{"formula": "TiO2(112) (I4_1/amd) on BaTe(100), coincidence cell 2", "xc": "r²SCAN+rVV10", "work of separation [J/m²]": 0.382, "shortest distance across [Å]": 2.71, "interface dipole [eV]": 0.859}
{"formula": "kesterite-type Cu2ZnSnS4", "xc": "r²SCAN", "net moment [μB per atom]": 0.00}
{"formula": "IrO2(110) on TaSi2(10-10)", "xc": "r²SCAN+rVV10", "work of separation [J/m²]": 3.92, "shortest distance across [Å]": 1.70, "contact potential [eV]": 2.24}
{"formula": "V8N(100) on Ge(100)", "xc": "r²SCAN+rVV10", "shortest distance across [Å]": 2.42, "interface dipole [eV]": -0.338}
{"formula": "AlP(110) deposited on NdNbO4(010)", "xc": "r²SCAN+rVV10 with HSE06 band edges", "remark": "4f levels left out", "valence offset (film less substrate) [eV]": 3.27, "conduction offset (film less substrate) [eV]": 0.347}
{"formula": "ZnCdSe (Zn content 50%)/Zn0.1875Cd0.0625Mg0.75Se heterojunction grown on InP(001)", "xc": "HSE06+SOC", "electron barrier from the first layer into the second [eV]": 0.707, "hole barrier from the first layer into the second [eV]": 0.602, "calculated first layer's gap [eV]": 1.75, "calculated second layer's gap [eV]": 3.06}
{"formula": "Mo(110) in contact with Y2Si2O7(110)", "xc": "r²SCAN+rVV10 with HSE06 band edges", "electron barrier [eV]": 1.95}
{"formula": "ZnF2(100) on CaMg2N2(0001)", "xc": "r²SCAN+rVV10", "work of separation [J/m²]": 1.02, "shortest distance across [Å]": 1.96, "interface dipole [eV]": 2.51}
{"formula": "Hf(0001) on hexagonal GaN(0001)B, coincidence cell 3", "xc": "r²SCAN+rVV10", "shortest distance across [Å]": 2.37, "interface dipole [eV]": -0.106}
{"formula": "GaAs(110) on B(11-20)", "xc": "r²SCAN+rVV10", "work of separation [J/m²]": 1.71, "shortest distance across [Å]": 2.00, "interface dipole [eV]": 0.256}
{"formula": "V4CN", "sg": "P-3m1, trigonal", "xc": "r²SCAN+rVV10", "energy of formation [eV per atom]": -0.84}
{"formula": "Ag2F(01-11) on ZnF2(100)", "xc": "r²SCAN+rVV10", "remark": "this method failed a lab check: work of separation", "work of separation [J/m²]": 0.608}
{"formula": "MgTi3N", "sg": "Pm-3m, cubic", "case": "(310)-oriented surface", "xc": "r²SCAN", "surface energy [J/m²]": 2.22}
{"formula": "BaF2(111) on Ag5SbS4(010)", "xc": "r²SCAN+rVV10", "work of separation [J/m²]": 0.326, "shortest distance across [Å]": 2.35, "interface dipole [eV]": -0.761}
{"formula": "RbBaZn[B(OH)4]F4", "sg": "I-4, tetragonal", "xc": "r²SCAN", "net moment [μB per atom]": 0.00}
{"formula": "BiAlO3/NaSbO3 heterojunction grown on CaTiO3(001)", "xc": "a dielectric-dependent hybrid+SOC", "remark": "this method failed a lab check: barrier for electrons", "electron barrier from the first layer into the second [eV]": -0.624}